First-principles data

formula; symmetry; case; functional; mean nearest-neighbour distance [angstrom]; extent of the slab's atomic coordinates along the surface normal [angstrom]; shortest interatomic distance [angstrom]
strontium bismuth arsenide SrBiAs; Cmcm; (001) surface, film 8.7 angstroms in thickness; r2SCAN; 2.866; 6.701; 2.428
Mg-Sc-Pt-Cu compound MgSc4PtCu2; R-3m; (10-10) surface, film 4.0 angstroms in thickness; r2SCAN; 2.635; 3.738; 2.481
Ge2Te2S; Cmc21; (100) surface, 7.7 Å film; PBEsol; 2.497; 6.379; 2.271
calcium copper arsenide CaCu2As2; P4/nmm; (100) surface, film 6.2 angstroms in thickness; r2SCAN; 2.550; 4.658; 2.386